Simulation summary

crystal & space group & case & experimental value & theory & theoretical band-gap energy [eV] \\
\hline
B1 YN & - & +1.5% uniaxial strain along [001], other dimensions held & unstrained YN (Fm-3m): band gap = 1.5 eV & HSE & 1.08 \\
C22H18O2 & P-1 & at 1 GPa & - & HSE06+D3(BJ) & 2.99 \\